Computed values

1. hydroxylated α-quartz SiO₂(0001) with 9.7 geminal silanols per nm², etch step (*O)2SiF2 + H2O(g) → (*O)SiF2(OH) + *OH (H2O breaking the Si-O back bond), simulation cell with a 1.44 nm² cross-section parallel to the surface: RPBE//r²SCAN+rVV10 (remark: r2SCAN+rVV10 missed its lab check on barriers) activation energy E_a, referenced to the adsorbed state 1.70 eV, E_TS − E_separated reactants 1.34 eV, reverse reaction barrier 1.10 eV
2. a-HfO₂ with an OH site density of 6.7 sites/nm², reaction O-H* + HfCp(NMe2)3 → O-Hf(C5H5)(NMe2)2* + HNMe2 (HfCp(NMe2)3 = (cyclopentadienyl)tris(dimethylamido)hafnium), cell footprint 1.19 nm²: r²SCAN+rVV10 (remark: this method missed its lab check on barriers; a lower path may exist; one patch of a glass that a learned potential made) energy of the transition state with respect to the separated reactants -1.73 eV
3. the aqueous equilibrium [Co(C3H2O4)(H2O)4] + C3H2O4²⁻ ⇌ [Co(C3H2O4)2(H2O)2]²⁻ + 2 H2O, ligand, in any protonation state: malonate: LC-ωPBE-D3(BJ)/SMD//B3LYP-D4 with no outer waters (remark: the same calculation in ωB97M-V/SMD missed its lab check; the method's mean absolute error on like measurements is 8.8 log units) log K for binding at 25 °C 10.5
4. pristine Cu(100), ordered monolayer of the phosphonic acid C6H7O3P (R-PO(OH)2 → RPO3* + H2, R = phenyl): optB88-vdW on rev-vdW-DF2 geometries (remark: not checked against measurements; a small difference, which magnifies errors) reaction energy per additional molecule as coverage goes from 3.94 to 4.51 nm⁻² (negative if favourable) 0.1 eV, reaction energy per additional molecule as coverage goes from 4.51 to 5.26 nm⁻² (negative if favourable) 3.4 eV
5. clean C54-TiSi₂(001), surface Ti atom (bonded to 10 Si; 2.2 Å below the surface's top heavy atom; one of 4 alike): r²SCAN ΔSCF on r²SCAN+rVV10 geometries (remark: its lab check passed, but had no case like this; the thin slab distorts; the surface is metastable, as it has a lower form; its calibration, in a metal, may not carry over) binding energy of the Ti 2p3/2 photoemission line (zero at the Fermi level, calibrated using one measured line) 453.35 eV
6. polar orthorhombic (Pca21) HfO2 with Ca on 3.12% of the cation sites and compensating vacancies on 1.56% of the O sites, (111) film at +3% biaxial strain, one quasi-random Hf31CaO63 cell, lowest unconstrained path found for polarization reversal in 32 formula units: r²SCAN+rVV10 average volume per cation in the transition-state structure 33.98 Å3, calculated electronic band gap (at the transition state) 4.5 eV
7. a-In–Ga–Zn–O with cation ratio In:Ga:Zn = 2:1:3, Ga atom (bonded to 5 O; 2.66 Å from the defect) at an O vacancy holding one H (charge -1; as H on metal; the missing O was bonded to 1 In, 2 Ga and 1 Zn; nearest metals Ga at 1.3 Å, In at 1.7 Å, Zn at 2.7 Å, Ga at 3.1 Å and Zn at 3.3 Å): DFT (r2SCAN) (remark: such values missed their lab check; a learned potential made the glass; metals trap two of the electrons, and in HSE06 such forms are almost never as stable as charge +1) ⁷¹Ga quadrupolar coupling constant C_Q 25.2 MHz, electric field gradient asymmetry parameter 0.29
8. rhenium at the coincidence-lattice interface of molybdenum (110) with the nitrogen-terminated (111) face of TiN, one impurity atom per 0.98 nm², near-coincidence match of 14:13 surface cells, in-plane rotation 0.8°, misfit accommodated by straining TiN 0.2% and -2.7%: RPBE (remark: not checked against measurements; an idealized interface, with no sites tried inside the TiN) ΔE_seg for the most stable segregation site, bulk Mo substitutional reference (negative = attractive) -0.22 eV